Computed values

formula & space group & case & theory & remark & axial ⁹¹Zr hyperfine coupling b (A∥ = a + 2b) [MHz] \\
\hline
monoclinic ZrO$_2$ & - & Si$_\text{Zr}$-Si$_\text{Zr}$, charge -1, spin 1/2, about C1 symmetry, nucleus: Zr with 7 O at 2.08 to 2.46 Å, with the most spin & hybrid DFT (HSE06) & hardly checked against measurements for such a metal; this charge is never the stable one; the orbital term is left out, and may be large; the isotropic part lacks core polarization & -10.6 \\
ZrHfO$_4$ & Pc & N$_\text{O}$-N$_\text{O}$, polar orthorhombic phase, Hf and Zr in alternate (001) planes, charge +1, spin 1/2, on the O site with 1 Hf and 2 Zr at a mean 2.11 Å and the O site with 1 Hf and 2 Zr at a mean 2.11 Å, about C1 symmetry, nucleus: Zr with 5 O at 2.05 to 2.22 Å and 2 N at 2.06 to 2.20 Å, 2.06 Å from the atom with the most spin & r2SCAN on HSE06 geometries & the isotropic part lacks core polarization; in a test radical the isotropic part was over 25% off the all-electron value & -1.83 \\